Formula  System  Functional  Remark  Difference in zero-point vibrational energy between the separated products and the separated reactants [eV]
clean TiO₂(110) (rutile)  etch step *Ti + *OH + HBr(g) → *Ti-Br + H2O(g) (HBr turning OH into H2O; once the site has reacted with 1 HBr), 1.15 nm^2 surface supercell  r2SCAN+rVV10  sensitive to the slab's thickness  0.08